[PBEsol ΔSCF on r2SCAN+rVV10 geometries] α-cristobalite SiO2 (101) with silanol number αOH = 4.9 nm⁻² (single silanols), surface O atom (bonded to H and Si, and to Hf of the adsorbate; level with the adsorbate-free surface's top heavy atom) beside the adsorbed product of the step O-Hf(NEtMe)3* + H2O2 → O-Hf(NEtMe)2(OOH)* + HNEtMe (earlier: Hf(NEtMe)4 binds at O-H and loses NEtMe as HNEtMe), coverage 0.61 × 10¹⁴ cm⁻² (remark: its lab check passed, but had no case like this; the product may have lower forms): BE(O 1s) relative to E_vac of the surface prior to adsorption (single-line experimental calibration) = 539.00 eV, O 1s binding energy shift relative to the substrate peak = 1.05 eV
[PBEsol ΔSCF on r2SCAN+rVV10 geometries] surface-hydroxylated m-HfO2(-111) (2.3 OH_t and 2.3 OH_br per nm²), O atom (bonded to Ru, and to Hf of the surface; one of 2 alike) of intact adsorbed RuO4, coverage 0.76 × 10¹⁴ cm⁻² (remark: its lab check passed, but had no case like this; less sure, as electrons probably drifted into a level that the hole pulls down): BE(O 1s) relative to E_vac of the surface prior to adsorption (single-line experimental calibration) = 535.73 eV, O 1s binding energy shift relative to the substrate peak = 0.38 eV